Compound, Space group, Functional, Result
orthorhombic Ba₃Al₂Sn₂, Immm, r2SCAN meta-GGA, nearest neighbours (Al–Al) 2.55 Å; nearest neighbours (Al–Sn) 2.77 Å; nearest neighbours (Ba–Al) 3.63 Å
cubic Y₄Rh₃, I-43d, r2SCAN meta-GGA, nearest neighbours (Y–Rh) 2.77 Å
tetragonal CaY₂Pt₂, P4/mbm, r2SCAN meta-GGA, nearest neighbours (Y–Pt) 3.00 Å; nearest neighbours (Ca–Pt) 3.04 Å
Sr4ZnSn8, Pmm2, r2SCAN meta-GGA, nearest neighbours (Zn–Sn) 2.65 Å; nearest neighbours (Sn–Sn) 2.82 Å; nearest neighbours (Sr–Sn) 3.42 Å; nearest neighbours (Sr–Zn) 3.43 Å